Within transition-state theory on ωB97M-V//r2SCAN+rVV10, H2O adsorbed on a full inhibitor layer of butyl(dimethylamino)dimethylsilane (bound by SiMe2(nBu)(NMe2) + H* → SiC6H15* + C2H7N; 2.1 per nm²) on amorphous SiO2 with 4.1 OH per 100 Å² of surface (1.45 nm² supercell, gas pressure 10 Pa) (remark: r2SCAN+rVV10 missed its lab check on layers' densities and losses; one patch of a glass that a learned potential made; the slab has a lower form) is found to have a log₁₀ of the equilibrium fractional surface coverage of the undissociated molecule at 250 °C, reactions excluded of -8.4.